Computed values

We ran r2SCAN on the V_Nb^{0} defect (site 2 of 2) in monoclinic TaNbP2 in Pc, No. 7 (32-atom cell) and found that its mean outward displacement of first-shell atoms from the defect site is -0.014 Å and its largest atomic shift in the host crystal is 0.078 Å. We ran r2SCAN on the Ca_Ag^{0} defect in orthorhombic Ca2Ag in Pnma, No. 62 (24-atom cell) and found that its mean outward displacement of first-shell atoms from the defect site is 0.213 Å and its largest atomic shift in the host crystal is 0.357 Å. When the Vac_V^{0} defect (site 1 of 2) in monoclinic V2W3N5 in Cm, No. 8 (30-atom cell) is calculated with r2SCAN, the mean outward displacement of first-shell atoms from the defect site is 0.076 Å and the largest atomic shift in the host crystal is 0.098 Å. When the V_S^{0} defect (site 4 of 4) in monoclinic NbWS2Se2 in Cm, No. 8 (24-atom cell) is calculated with r²SCAN+D3(BJ), the mean outward displacement of first-shell atoms from the defect site is 0.000 Å and the largest atomic shift in the host crystal is 0.063 Å.